Simulation summary

formula  case  method  remark  result
trisilylamine adsorbed on bare Ta(110)  coverage 0.81 per nm², reacted: split into Si3NH3 (on Ta) and 6 × H (on Ta), 6 Si-H bonds opened  r²SCAN+rVV10  -  shortest adsorbate–surface Si–Ta distance 2.52 Å; shortest adsorbate–surface N–Ta distance 2.23 Å; shortest adsorbate–surface H–Ta distance 1.96 Å
SiClF2(ads) on TaSi2(10-12) with Si termination  -  rev-vdW-DF2  -  shortest Si-Ta distance (adsorbate Si, surface Ta) 2.63 Å; internal F-Si bond length of the adsorbate 1.62 Å; internal Si-Cl bond length of the adsorbate 2.11 Å
SiH3 adsorbed on bare cubic TaN(100), distorted  coverage 0.65 per nm², intact  r²SCAN+rVV10  the thin slab distorts; the surface is metastable, as it has a lower form; at best metastable, as a reacted form is lower in r2SCAN+rVV10  shortest adsorbate–surface Si–Ta distance 2.60 Å; shortest adsorbate–surface H–Ta distance 1.97 Å; largest Δd(Si-H) on adsorption 0.133 Å